Simulation summary

Within hybrid DFT (HSE06), indium replacing zinc (next to 8 Ca) in Ca6AuZn5 [C2/m, no. 12] (1/15 substitution) is found to have an electronic density of states near the Fermi level (within about 0.4 eV) of 0.506 states/eV per atom.
Within DFT (PBEsol), a neutral lanthanum-site vacancy in LaIr3Pt2 [P6/mmm, no. 191] (36-atom host supercell) is found to have an electronic density of states near the Fermi level (within about 0.4 eV) of 0.923 states/eV per atom.
Neutral interstitial hydrogen in Co5Pt7 [Cm, no. 8] (36-atom host supercell) was studied in hybrid DFT (HSE06) (remark: doubtful: the cells may be in different spin or electronic states, so their differences needn't come from the stated change), where its electronic density of states near the Fermi level (within about 0.4 eV) equals 0.332 states/eV per atom, its spin polarisation near the Fermi level equals -14.82 %, its total spin moment per cell equals 38.89 μ_B and its largest local magnetic moment (spin contribution) equals 2.405 μ_B.
Within hybrid DFT (HSE06), Sc2SbBi [Pbcm, no. 57] is found to have an electronic density of states near the Fermi level (within about 0.4 eV) of 0.163 states/eV per atom.